* monoclinic Na2YBiTe4 (space group No. 10), -1% biaxial strain in the (100) plane: evGW@r²SCAN calculated minimum direct band gap 2.473 eV
* NaAgF2 (space group P21/m), -1% uniaxial strain along [100]: LDA strain energy 0.389 meV per atom, tension-positive uniaxial stress -1.005 GPa